| crystal | symmetry | method | remark | highest phonon wavenumber at q = 0 (without LO–TO splitting) [1/cm] |
|---|---|---|---|---|
| rhombohedral La2NiMnO6 | R-3 | PBEsol+U | without LO-TO splitting | 655 |
| AgGeBO4 | I-4 | DFT-r2SCAN | without LO-TO splitting | 960 |
| CuCdAlTe3 | Cm | r2SCAN+rVV10 | without LO-TO splitting | 328 |
| CaMg2BiP | P3m1 | r2SCAN+rVV10 | without LO-TO splitting | 299 |
| poitevinite (CuSO4·H2O) | - | DFT-r2SCAN | without LO-TO splitting | 3455 |
| CaZnOS | Cmc21 | DFT-r2SCAN | without LO-TO splitting | 558 |
| Sr3CaIrO6 | R-3c | PBEsol+U | without LO-TO splitting | 610 |
| Er2HfS5 | Pnma | DFT-r2SCAN | without LO-TO splitting | 373 |